Computed values

## RuO4 adsorbed on hydroxylated α-quartz SiO2(0001) with 9.7 geminal OH groups per nm², molecular adsorption, coverage 0.70 nm⁻²
rev-vdW-DF2//r2SCAN+rVV10 results
remark: the same calculation in r2SCAN+rVV10 missed its lab check
Ead (negative values indicate attraction to the surface): -0.27 eV

## reduced-density amorphous InGaZnO4 (ρ = 5.53 g cm⁻³), O atom (bonded to 2 In, 1 Ga and 1 Zn; 3.07 Å from the defect) at interstitial H (charge -1; as a hydroxyl; nearest metals Zn at 2.4 Å, In at 2.5 Å, In at 2.5 Å, In at 2.6 Å and Ga at 2.9 Å)
LAK on r2SCAN geometries results
remark: such values missed their lab check; a learned potential made the glass; it may ionize in a larger cell; metals trap two of the electrons, and in HSE06 such forms are almost never as stable as charge +1
¹⁷O quadrupole coupling constant (C_Q): -3.52 MHz

## gas-phase addition reaction of WOCl4 with HCl giving W(OH)Cl5
r2SCAN-D4//ωB97X-D3(BJ) results
remark: not checked against measurements
heat of reaction ΔH at 298 K: 17.2 kJ/mol

## RuCl3⁺ formation from gas-phase RuCl4 (e⁻ + RuCl4 → RuCl3⁺ + Cl + 2e⁻)
r2SCAN-D4//ωB97X-D3(BJ) results
remark: not checked against measurements; a ground state's spin is unsure
thermochemical threshold Eth(0 K): 11.86 eV